DFT results

Formula & Space group & System & Method & off-centre shift of tin relative to the lattice site [angstrom] \\
\hline
rhombohedral indium gallium zinc oxide & No. 160 & substitutional Sn on the Ga site, ordered approximant, net defect charge +1 e & r2SCAN & 0.01 \\
baddeleyite-type hafnium oxide & - & substitutional Sn on the Hf site, uncharged & r2SCAN & 0.06 \\
AlSb & F-43m & Sn on Al's site, charge +1 & r2SCAN & 0.00 \\
zinc-blende boron phosphide & No. 216 & substitutional Sn on the P site, charge state -1 & r2SCAN & 0.00 \\